At the r2SCAN level, the 36 Zn atoms in non-crystalline Ga-Zn oxide of metal composition Ga:Zn = 1:1 (defect-free, quenched sample 5) (remark: not checked against measurements; a learned potential made the glass) shows a one-sigma scatter of initial-state 1s BE shifts among Zn atoms of 0.29 eV, a minimum minus mean Zn 1s binding energy in the initial-state approximation of -0.51 eV and a highest Zn 1s binding energy shift from the atoms' average in the initial-state approximation of 0.76 eV.

At the r2SCAN level, the 12 Zn atoms in non-crystalline Ga-Zn oxide of metal composition Ga:Zn = 5:1 (defect-free, quenched sample 7) (remark: not checked against measurements; a learned potential made the glass) shows a one-sigma scatter of initial-state 1s BE shifts among Zn atoms of 0.25 eV, a minimum minus mean Zn 1s binding energy in the initial-state approximation of -0.27 eV and a highest Zn 1s binding energy shift from the atoms' average in the initial-state approximation of 0.69 eV.